DFT results

HfNbRuNi (P4mm)
functional: DFT (PBEsol)
average Fermi velocity: 3.019 10⁵ m/s

body-centered cubic metallic rhodium
functional: TPSS
average Fermi velocity: 3.861 10⁵ m/s
spin polarization near EF: -38.18 %

TiRh3 (Pm-3m), +2.4% biaxial strain in the (110) plane
functional: DFT (LDA)
average Fermi velocity: 3.743 10⁵ m/s

HfNb2Cu (P4/mmm)
functional: MS-PBEl
remark: doubtful
average Fermi velocity: 2.770 10⁵ m/s

HfPo (F-43m)
functional: OFR2
remark: doubtful
average Fermi velocity: 2.313 10⁵ m/s

AuPTe (Cm), ε_[010] = +2.4%, uniaxial
functional: WC
remark: doubtful
average Fermi velocity: 6.587 10⁵ m/s

AIS (P3m1), same cell size and shape as AgInSe2
functional: DFT (r2SCAN)
average Fermi velocity: 2.957 10⁵ m/s

chromium(II) selenide (P6_3/mmc)
functional: DFT (LDA)
remark: doubtful
average Fermi velocity: 3.352 10⁵ m/s

Au3Pd (I4/mmm), on the lattice of Au3Cu
functional: r2SCAN+SOC
remark: doubtful
average Fermi velocity: 9.755 10⁵ m/s

SnGe (C2/m), (010) biaxial strain, ε = -1.2%
functional: DFT (PBEsol)
remark: doubtful
average Fermi velocity: 8.837 10⁵ m/s

CsCl-type IrAl, ε_[001] = +0.75%, uniaxial
functional: OFR2
remark: doubtful
average Fermi velocity: 4.082 10⁵ m/s

Ti3Mo (I4/mmm)
functional: DFT (r2SCAN)
average Fermi velocity: 2.117 10⁵ m/s
ΔE relative to Immm: 122.0 meV/atom

PbSiC2 (Pmm2), same cell size and shape as SnSiC2
functional: DFT (LDA)
remark: doubtful
average Fermi velocity: 6.918 10⁵ m/s

GaAlNSb (P3m1)
functional: DFT (PBEsol)
remark: doubtful
average Fermi velocity: 5.824 10⁵ m/s

NaDyO2 (R-3m)
functional: DFT (r2SCAN)
average Fermi velocity: 0.630 10⁵ m/s
spin polarization near EF: -100 %
largest local spin magnetic moment μ_spin: 4.814 Bohr magnetons

AgCu (P4/mmm)
functional: BEEF-vdW
remark: doubtful
average Fermi velocity: 11.73 10⁵ m/s

ZrAu2Al (Fm-3m)
functional: TM
remark: doubtful
average Fermi velocity: 6.714 10⁵ m/s

FeSi (Pm-3m), -1.5% uniaxial strain along [001], other dimensions held
functional: DFT (LDA)
remark: doubtful
average Fermi velocity: 1.816 10⁵ m/s

VPd3 (Pm-3m), +3% uniaxial strain along [001]
functional: DFT (PBEsol)
remark: doubtful
average Fermi velocity: 2.127 10⁵ m/s

L12 VRh3, (001) biaxial strain, ε = -1.6%
functional: hybrid DFT (HSE06)
average Fermi velocity: 7.410 10⁵ m/s

Pd3Cd (Pm-3m), on the lattice of Pd3In
functional: hybrid DFT (HSE06)
remark: doubtful
average Fermi velocity: 6.038 10⁵ m/s

YGa2Sb (P4/mmm)
functional: DFT (r2SCAN)
remark: doubtful
average Fermi velocity: 7.496 10⁵ m/s

Ru3Ga (Fm-3m), same cell size and shape as Co3Ga
functional: DFT (r2SCAN)
average Fermi velocity: 2.363 10⁵ m/s

Mo2NiCo (P4/mmm), same cell size and shape as Mo2RhCo
functional: DFT (PBEsol)
remark: doubtful
average Fermi velocity: 3.243 10⁵ m/s